Calculations on BiBa3Sb [P21/c] with r²SCAN with spin–orbit coupling yield a VB spin splitting of 0.00 meV, a k-linear spin-splitting coefficient of the valence band of 0.00 eV Å, a spin-splitting energy ΔE (CB) of 0.00 meV and a spin-splitting parameter α of the conduction band of 0.00 eV Å. Calculations on ScNaFr2I6 [Fm-3m] with r²SCAN+rVV10 yield an energy above the ground-state hull of 9 meV/atom, a ρ_calc of 5.01 g cm⁻³ and an E_form (SOC) of -1.578 eV per atom. Calculations on SrAgSe2O6 [C2/c] with DFT (r2SCAN) yield a net magnetic moment μ of 0.00 Bohr magnetons per atom. With hybrid DFT (HSE06), we obtain for Sr2ZnBiSb [P21/m] a calculated band gap with SOC of 0.00 eV. With DFT (r2SCAN), we obtain for Bi2Ag2Pd5 [C2/m] a reflectance (λ = 450 nm) of 55 %, a reflectance (λ = 550 nm) of 59 %, a reflectance (λ = 633 nm) of 60 % and a reflectance (λ = 650 nm) of 61 %. Calculations on Ba2Mn(PO4)2 [P21/c] with r²SCAN+U yield a B/G ratio of 2.37, a longitudinal sound velocity of 4.96 km/s, a transverse elastic wave velocity v_t of 2.58 km/s, a mean sound speed of 2.88 km/s, a Θ_D of 348 K and a theoretical minimum κ_L of 0.92 W/m-K. With r²SCAN shifted to the HSE06 gap, we obtain for cubic K2NiFeC6N6 a direct optical absorption onset E_onset at 10 μm⁻¹ of 7.15 eV, an absorption coefficient at 589 nm from direct transitions of 0.00 per μm and a theoretical maximum power conversion efficiency of a 0.5 μm thick solar cell from direct absorption of 0.0 %. With DFT (r2SCAN), we obtain for Pd2RhSe4 [P-1] a plasma frequency ω_p of 2.94 eV, a v_F,rms of 3.60 ×10⁵ m/s, a ρ_0λ product of 22.3 ×10⁻¹⁶ Ω m², a lowest free-carrier plasma energy of 2.67 eV, an ω_p,max of 3.23 eV and a product of bulk resistivity and mean free path (ρ_0λ) along the optimal axis of 19.8 ×10⁻¹⁶ Ω m². Calculations on C10H6Br4Cl2HgN2 [P-4b2] with r²SCAN+rVV10 yield an energy above the ground-state hull of 278 meV/atom, a cohesive energy of 4.45 eV per atom, a ρ_calc of 3.28 g cm⁻³ and an E_form (SOC) of -0.049 eV per atom. With r²SCAN+rVV10, we obtain for the 57Fe Mössbauer spectrum of C9H7FeO4 [P-1] a Fe IS vs. α-Fe of 0.05 mm/s, a Fe Mössbauer ΔE_Q of 1.69 mm/s, a V_zz(Fe) of 8.92 ×10²¹ V/m² and a η_Q(Fe) of 0.93. With DFT (r2SCAN), we obtain for InCu2O4 [I41/a] a G of 69.1 GPa, a Young's modulus E of 183 GPa, a Poisson's ratio σ of 0.33, a ρ_calc of 7.04 g cm⁻³, a hydrostatic bulk modulus of 175 GPa and an A_U of 0.39. Calculations on zinc manganese oxide [Cm] with r²SCAN+U shifted to the HSE06 gap yield a refractive index at 589 nm at 20° to the c axis of 2.35, a n(589 nm) at 56° from the a axis of 2.51 and a n_b(589 nm) of 2.54. In the lab, ZnMn2O4 (hetaerolite, I41/amd) shows a refractive index of 2.35 (at 589 nm, in the basal plane).